Computed values

At the r2SCAN+rVV10 level, AcPdBi in F-43m shows a theoretical density of 10.17 g/cm3, a ΔE vs. competing phases of -44 meV per atom and a cohesive energy of 4.64 eV per atom.
According to r2SCAN+rVV10, RbBaBiSnTe4Se in Cmc21, no. 36 has a theoretical density of 5.71 g/cm3 and a cohesive energy of 3.33 eV per atom.
According to DFT-r2SCAN, Cs4CrAgAs3 in P21/m, no. 11 has a theoretical density of 4.49 g/cm3 and a cohesive energy of 2.44 eV per atom.
At the DFT-r2SCAN level, AgF3 in C2221, no. 20 shows a theoretical density of 4.88 g/cm3, a ΔE vs. competing phases of 28 meV per atom and a cohesive energy of 2.51 eV per atom.
According to DFT-r2SCAN, YNi5Si3 in Cmcm, no. 63 has a theoretical density of 6.43 g/cm3, a ΔE vs. competing phases of 26 meV per atom, a cohesive energy of 5.29 eV per atom and a N(EF) of 0.45 per eV per atom.
Measurements on Ag2F (P-3m1) find a density of 8.57 g/cm³. At the DFT-r2SCAN level, Ag2F in I4/mmm, no. 139 shows a theoretical density of 8.93 g/cm3, a cohesive energy of 3.01 eV per atom and a N(EF) of 0.12 per eV per atom.
According to DFT-r2SCAN, Mg3B2N4 in P2/c has a theoretical density of 1.93 g/cm3, a ΔE vs. competing phases of 40 meV per atom and a cohesive energy of 5.16 eV per atom.
According to DFT-r2SCAN, Fe2NbVO6 in R3, no. 146 has a theoretical density of 5.52 g/cm3 and a cohesive energy of 5.97 eV per atom.